Simulation summary

1. Ti4C3N (Pm-3m), neutral Ti vacancy, site 3c at 0 0.5 0.5, Ti-rich: r2SCAN unrelaxed defect formation energy 7.73 eV, variation of the total magnetic moment 0.0 μ_B
2. PmTh<sub>2</sub>Pd (#63), neutral Pd vacancy (V<sub>Pd</sub>), at the Pd-rich extreme: r2SCAN unrelaxed defect formation energy 2.40 eV, change in total magnetization ΔM (4f moments not counted) 0.0 μ_B
3. Mg<sub>2</sub>GeO<sub>4</sub> (#227), neutral Mg vacancy (V<sub>Mg</sub>), at the Mg-rich extreme: r2SCAN unrelaxed defect formation energy 10.13 eV, variation of the total magnetic moment 2 μ_B
4. ω-Zr, neutral single vacancy (V<sub>Zr</sub>), Wyckoff position 2d (1/3, 2/3, 0.5), Zr-rich conditions: r2SCAN unrelaxed defect formation energy 2.35 eV, variation of the total magnetic moment 0.0 μ_B
5. Ba<sub>2</sub>Si<sub>3</sub>O<sub>8</sub> (#4), neutral Ba vacancy (V<sub>Ba</sub>), under Ba-rich growth conditions, 2a site at x = 0.08, y = 0.95, z = 0.61: r2SCAN unrelaxed defect formation energy 11.70 eV, variation of the total magnetic moment 2 μ_B
6. Ca<sub>3</sub>BN<sub>3</sub> (#123), neutral N vacancy (V<sub>N</sub>), 1c site (0.5, 0.5, 0), under N-rich conditions: r2SCAN unrelaxed defect formation energy 3.67 eV
7. Lu<sub>2</sub>Sn<sub>2</sub>O<sub>7</sub> (#227), neutral O vacancy (V<sub>O</sub>), Wyckoff site 48f, x = 0.41, y = 0.12, z = 0.12, O-rich chemical potential: r2SCAN unrelaxed defect formation energy 5.17 eV, variation of the total magnetic moment 0.0 μ_B
8. TaNiRuIr (#47), neutral Ta vacancy (V<sub>Ta</sub>), at the Ta-rich extreme: r2SCAN unrelaxed defect formation energy 4.78 eV, variation of the total magnetic moment 0.0 μ_B
9. Ba<sub>7</sub>Ir<sub>6</sub>O<sub>19</sub> (#12), neutral Ir vacancy (V<sub>Ir</sub>), 4i site at (0.32, 0, 0.23), Ir-rich conditions: r2SCAN unrelaxed defect formation energy 3.20 eV
10. V<sub>6</sub>Si<sub>5</sub> (#72), neutral vanadium vacancy (Vac<sub>V</sub>), 8g position, fractional coordinates 0, 0.31, 0.25, V-rich chemical potential: r2SCAN unrelaxed defect formation energy 2.61 eV, variation of the total magnetic moment -1.7 μ_B
11. Hf<sub>3</sub>GeO<sub>8</sub> (#215), neutral O vacancy (V<sub>O</sub>), in the oxygen-rich limit, 4e position at fractional coordinates 0.2, 0.2, 0.2: r2SCAN unrelaxed defect formation energy 5.58 eV, variation of the total magnetic moment 0.0 μ_B
12. SrCaPdO<sub>3</sub> (#12), neutral Ca vacancy (V<sub>Ca</sub>), at the Ca-rich extreme: r2SCAN unrelaxed defect formation energy 8.76 eV, variation of the total magnetic moment 0.1 μ_B
13. brownmillerite-type Ca<sub>2</sub>Al<sub>2</sub>O<sub>5</sub>, neutral O vacancy (V<sub>O</sub>), 8c site (0.14, 0.06, 0.48), under O-rich conditions: r2SCAN unrelaxed defect formation energy 6.71 eV, variation of the total magnetic moment 0.0 μ_B
14. Sr<sub>2</sub>Ta<sub>2</sub>O<sub>7</sub> (#63), neutral O vacancy (V<sub>O</sub>), 4c site (0, 0.65, 0.25), under O-rich conditions: r2SCAN unrelaxed defect formation energy 6.64 eV, variation of the total magnetic moment 0.0 μ_B
15. Ag<sub>4</sub>(SO<sub>4</sub>)Te (#198), neutral Te vacancy (V<sub>Te</sub>), at the Te-rich extreme: r2SCAN unrelaxed defect formation energy 3.19 eV, variation of the total magnetic moment 0.0 μ_B
16. RuIr<sub>3</sub>O<sub>8</sub> (#71), neutral Ir vacancy (V<sub>Ir</sub>), 2b lattice site, (x, y, z) = (0, 0.5, 0.5), Ir-rich chemical potential limit: r2SCAN unrelaxed defect formation energy 5.20 eV, variation of the total magnetic moment 0.5 μ_B
17. HfCrP (#62), neutral Hf vacancy (V<sub>Hf</sub>), at the Hf-rich extreme: r2SCAN unrelaxed defect formation energy 3.02 eV, variation of the total magnetic moment 0.5 μ_B
18. Ag2ZnGeS4 (Pmn21), neutral Ag vacancy, Ag-rich: r2SCAN unrelaxed defect formation energy 1.05 eV
19. α-Mg<sub>2</sub>SiO<sub>4</sub>, neutral O vacancy (V<sub>O</sub>), 4c site (0.41, 0.25, 0.27), under O-rich conditions: r2SCAN unrelaxed defect formation energy 6.71 eV, variation of the total magnetic moment 0.0 μ_B
20. Zr<sub>5</sub>Ge<sub>3</sub> (#193), neutral Zr vacancy (V<sub>Zr</sub>), Wyckoff position 4d (1/3, 2/3, 0), Zr-rich conditions: r2SCAN unrelaxed defect formation energy 2.76 eV, variation of the total magnetic moment 0.0 μ_B
21. BaCu<sub>8</sub>P<sub>4</sub> (#87), neutral Cu vacancy (V<sub>Cu</sub>), Wyckoff position 8h (0.01, 0.37, 0), in the Cu-rich limit: r2SCAN unrelaxed defect formation energy 0.75 eV, variation of the total magnetic moment 0.0 μ_B
22. KH<sub>2</sub>PO<sub>4</sub> (#43), neutral O vacancy (V<sub>O</sub>), 16b lattice site, (x, y, z) = (0.03, 0.39, 0.12), O-rich chemical potential limit: r2SCAN unrelaxed defect formation energy 6.08 eV, variation of the total magnetic moment 0.0 μ_B
23. Zn<sub>3</sub>MoN<sub>4</sub> (#31), neutral Zn vacancy (V<sub>Zn</sub>), under Zn-rich growth conditions, 2a site at x = 0, y = 0.17, z = 0: r2SCAN unrelaxed defect formation energy 5.55 eV
24. PdTe2 (P-3m1), neutral Pd vacancy, Pd-rich: r²SCAN+rVV10 unrelaxed defect formation energy 1.95 eV, variation of the total magnetic moment 0.0 μ_B
25. aluminium cyclohexaphosphate (AlP<sub>3</sub>O<sub>9</sub>), neutral O vacancy (V<sub>O</sub>), in the oxygen-rich limit, 4e position at fractional coordinates 0.07, 0.15, 0.14: r2SCAN unrelaxed defect formation energy 5.04 eV, variation of the total magnetic moment 0.0 μ_B
26. quartz-type BPO4 (P3121), neutral O vacancy, site 6c at 0.12 0.72 0.78, O-rich: r2SCAN unrelaxed defect formation energy 5.91 eV, variation of the total magnetic moment 0.0 μ_B
27. YCu<sub>2</sub> (#74), neutral Y vacancy (V<sub>Y</sub>), at the Y-rich extreme: r2SCAN unrelaxed defect formation energy 3.17 eV, variation of the total magnetic moment 0.0 μ_B
28. CsHIF<sub>7</sub> (#2), neutral Cs vacancy (V<sub>Cs</sub>), at the Cs-rich extreme: r2SCAN unrelaxed defect formation energy 7.66 eV, variation of the total magnetic moment 1 μ_B
29. purple plague (AuAl2) (Fm-3m), neutral Al vacancy, Al-rich: r2SCAN unrelaxed defect formation energy 1.98 eV
30. ZrIrSn (#190), neutral Zr vacancy (V<sub>Zr</sub>), at the Zr-rich extreme: r2SCAN unrelaxed defect formation energy 4.31 eV, variation of the total magnetic moment 0.0 μ_B
31. BaSe<sub>2</sub>O<sub>5</sub> (#14), neutral Ba vacancy (V<sub>Ba</sub>), at the Ba-rich extreme: r2SCAN unrelaxed defect formation energy 12.04 eV, variation of the total magnetic moment 2 μ_B
32. Sr4AlTaO8 (Cmmm), neutral Al vacancy, Al-rich: r2SCAN unrelaxed defect formation energy 13.94 eV, variation of the total magnetic moment 3 μ_B